Simulation summary

DFT-PBEsol predicts that a trigonal Ni₃Au₂CuSn₆(11-20) slab in P-31m (10.6 Å film) has a surface energy per unit area of 1.1 J/m^2.

HSEsol predicts that the (100) surface of Sr2NbO4 in I4/mmm (4.0 Å film) (remark: doubtful: it includes the strain energy of another functional's geometry) has a surface energy per unit area of 0.9 J/m^2.

DFT-HSE06 predicts that the (11-20) surface of TaNiSi in R-3m (5.8 Å film) (remark: doubtful: it includes the strain energy of another functional's geometry) has a surface energy per unit area of 2.3 J/m^2.

DFT-r2SCAN predicts that a monoclinic Ca₂WO₅(0 0 1) slab in C2 (16.1 Å film) has a surface energy per unit area of 0.7 J/m^2.

PET-MAD-S 1.6 (machine-learned potential) predicts that the (100) surface of Ta4Ir in I4/m (7.1 Å film) has a surface energy per unit area of 2.7 J/m^2.

mBEEF predicts that a tetragonal MoNi₂Cu(1 1 0) slab in P4/mmm (7.3 Å film) (remark: doubtful: it includes the strain energy of another functional's geometry) has a surface energy per unit area of 2.3 J/m^2.

DFT-HSE06 gives a rhombohedral MgSc₂Se(11-20) slab in R-3m (5.4 Å film) (remark: doubtful: it includes the strain energy of another functional's geometry) a surface energy per unit area of 1.0 J/m^2.

DFT-HSE06 predicts that the (11-20) surface of CsCoF3 in P63/mmc (9.3 Å film) (remark: doubtful: the reference from which the result counts may be unsound) has a surface energy per unit area of 0.1 J/m^2.

PET-MAD-S 1.6 (machine-learned potential) gives the (10-10) surface of ScAgGe in P-62m (13.8 Å film) a surface energy per unit area of 1.5 J/m^2.

DFT-PBEsol predicts that a tetragonal Ca₄Mg(1 1 0) slab in P-42₁c (5.0 Å film) has a surface energy per unit area of 0.5 J/m^2.

r2SCAN+rVV10 predicts that a tetragonal ZrNi₅Al₄(1 1 0) slab in P4/mmm (4.1 Å film) has a surface energy per unit area of 1.9 J/m^2.

vdW-DF-cx gives a trigonal CoCu₂Al₃(11-20) slab in P3m1 (8.2 Å film) (remark: doubtful: it includes the strain energy of another functional's geometry) a surface energy per unit area of 1.8 J/m^2.